Simulation summary

We ran r²SCAN on a zinc–zinc defect pair (Zn_In–Zn_In) in cubic In₂O₃ (lowest-energy configuration for each charge state) (remark: not checked against measurements) and found that its V_rel (q = 0) is -7.0 Å^3, its minimum dE_f/dε over defect orientations for biaxial tensile strain in the (001) plane, charge state 0 is 29 meV/%, its largest (most positive or least negative) strain derivative of the formation energy among defect orientations, (001) biaxial tension, q = 0 is 164 meV/%, its strain derivative of the defect formation energy for uniaxial stress along [110] (tensile strain positive), charge state 0, minimum over defect orientations is -8 meV/% and its maximum ∂E_form/∂ε over orientations, uniaxial tension along [110] with lateral relaxation, charge state 0 is 90 meV/%.

When an O atom (bonded to 2 In and 2 Zn; 3.56 Å from the defect) at interstitial H (charge -1; as a hydroxyl; nearest metals Zn at 2.4 Å, Zn at 2.5 Å, In at 2.7 Å, In at 3.0 Å and Zn at 3.1 Å) in a-In–Ga–Zn–O with cation ratio In:Ga:Zn = 5:1:3 is calculated with HSE06 on r2SCAN geometries (remark: such values missed their lab check; a learned potential made the glass; it may ionize in a larger cell; metals trap two of the electrons, and in HSE06 such forms are almost never as stable as charge +1), the ¹⁷O quadrupolar coupling constant C_Q is 3.45 MHz.

We ran r²SCAN on an additional O atom in a-Ru₈₀P₂₀ (in one cell, at the highest saddle of the easiest endless path, with nearby atoms Ru 1.98, Ru 1.98, Ru 1.98, Ru 2.02, Ru 2.41 Å away, without zero-point energy) (remark: not checked against measurements; for H in metallic glasses such barriers are mostly above the measured ones; a learned potential made the glass) and found that its activation energy of permeability (per atom, from triplet-state O₂ gas) is 0.65 eV and its diffusion activation energy is 1.53 eV.

We ran r²SCAN on interstitial Re in amorphous Ru₅₀Ti₅₀ (starting positions at the largest voids, after relaxation, mean over sites) (remark: not checked against measurements; a learned potential made the glass; other atoms move most in some hops) and found that its E_sol at the saddle point of the easiest hop, referenced to bulk Re is 1.97 eV.

When the reaction O-GeMe3* + O3 → O-GeMe2(OOOMe)* (oxidant's insertion; following O-H* + GeMe4 → O-GeMe3* + CH4; the grafted Ge is bonded to one O of the surface) on alpha-cristobalite SiO₂ (101) surface, single silanol coverage 4.9 /nm² (1.63 nm² simulation cell) is calculated with r2SCAN+rVV10, the Ge-O bond length of the newly formed bond in the product is 1.82 Å and the C-O bond length of the newly formed bond in the product is 1.42 Å.

We ran LAK on r2SCAN geometries on an O atom (bonded to 3 Zn; 3.77 Å from the defect) at an O vacancy (charge 0; the missing O was bonded to 1 Ga and 3 Zn; nearest metals Ga at 1.6 Å, Zn at 1.6 Å, Zn at 2.1 Å, Zn at 2.4 Å and Ga at 3.4 Å) in a-In–Ga–Zn–O with cation ratio In:Ga:Zn = 1:3:6 (remark: such values missed their lab check; a learned potential made the glass) and found that its ¹⁷O quadrupolar coupling constant C_Q is 2.12 MHz.

We ran DD-RSH-CAM on Na on Sb's site in stibnite Sb2S3 (Pnma) (on the 4c site with 6 S neighbours at a mean 2.84 Å) and found that its (2+/0) transition level above the valence band is 0.34 eV and its (2+/0) transition level below the conduction band is 1.47 eV.

We ran PBEsol on HSE06 geometries on an iron–sulfur defect pair (Fe_Ga–S_N) in hexagonal GaN (charge +1, spin 5/2, about C3v symmetry, nucleus: Fe with 3 N at 1.93 Å and 1 S at 2.29 Å, part of the defect and with the most spin) and found that its net unpaired spin inside the atomic Voronoi polyhedron is 3.739 electrons.

We ran r²SCAN on an O atom (bonded to 2 In and 2 Zn; 3.77 Å from the defect) at an O vacancy holding two H (charge +2; as one H on metal and a hydroxyl; the missing O was bonded to 3 In and 1 Zn; nearest metals In at 2.1 Å, In at 2.1 Å, In at 2.6 Å, Zn at 2.9 Å and In at 3.2 Å) in amorphous indium-zinc oxide (2:1 In:Zn) (remark: not checked against measurements; a learned potential made the glass; without the cell's charged background, about 0.2 eV higher per unit of positive charge; with the core hole its sign may differ) and found that its ΔEB(O 1s, initial state) with respect to the pristine-film O average is 0.22 eV and its initial-state oxygen 1s core-electron binding energy minus that of the same atom without the defect is 0.30 eV.

We ran GGA-PBEsol on zirconium at the asymmetric Σ9 (111)/(-1-15)[1-10] tilt boundary in face-centered cubic copper (solute concentration at the boundary of 1 atom/1.00 nm²) (remark: the same calculation in r2SCAN missed its lab check) and found that its solute segregation energy to the lowest-energy site from a substitutional site in bulk Cu (negative if bound) is -0.81 eV.

When diffusion of the Si self-interstitial along the coincidence interface of tetragonal MoSi2(110) with N-terminated wurtzite AlN(000-1) (4:9 coincidence cell, rotation angle 0.1°, AlN strained by -2.8% and -3.1%) is calculated with r²SCAN (remark: this method missed its lab check; an idealized interface), the segregation energy referenced to the identical defect in bulk MoSi₂ (negative values favor segregation) is -4.94 eV.

When the reaction Pb* + NH3(g) → Pb(NH3)* at a top Pb atom (originally bonded to 7 F) on (111)-oriented β-PbF₂ surface (in-plane supercell area: 1.35 nm2) is calculated with HSE06-D3(BJ)//r2SCAN+rVV10 (remark: not checked against measurements), the reaction energy of the ligand's uptake is -0.58 eV.

When one adsorbed Au atom on a (110)-oriented Mo substrate compressed by 1.5% along both in-plane directions is calculated with r2SCAN+rVV10, the shortest adatom–Mo bond length at the saddle point of the hop with the lowest activation energy is 2.63 Å, the height h at the TS of the most favorable hop, above the top atom of the clean surface is 2.22 Å, the atoms-in-molecules (AIM) charge at the saddle point of the minimum-barrier hop is -0.52 e and the abs(ms) of the adatom from Hirshfeld partitioning, saddle point of the lowest-barrier hop is 0.00 μ_B.

When substitutional Nb at a top-layer Ni site of the Ni-terminated δ-Ni₂Si(100) surface (crystal axes b, a, c in order of increasing length) is calculated with BEEF-vdW on rescaled rev-vdW-DF2 geometries (remark: the same calculation in rev-vdW-DF2 missed its lab check on pure metals; the clean slab may be magnetic), the Nb_Ni defect formation energy (μ_Nb from solid Nb, μ_Ni from ferromagnetic bulk Ni) is 1.09 eV.

When adsorbed H atom on the Si-terminated (111) surface of NiSi₂ carrying 2.6 preadsorbed Si per nm² (periodic surface cell of 1.15 square nanometres) is calculated with optB88-vdW//rev-vdW-DF2 (remark: the same calculation in rev-vdW-DF2 missed its lab check on clean surfaces), the E_f [reference species: H₂(g)] is -0.38 eV and the change in adsorption energy relative to the clean surface (positive = weaker binding) is -0.08 eV.

When interstitial H in the Si₂N₂O/Si(001) interface region (depth 1.0 Å into Si measured from interface 1, 1 Si neighbours bonded at charge +1, 1 Si at charge -1, Fermi energy at the Si VBM, H₂-molecule reference) is calculated with HISS (remark: one site in one model; its depth differs with its charge; not checked against measurements), the E_form(q = -1) is 2.42 eV.